Compound, Symmetry, Functional, Energy relative to the Pmn21 structure [meV/atom]
CuAu-ordered GaAlN2, -, DFT-PBEsol, 10.67
HGaO2, Pnnm, DFT-PBEsol, 4.78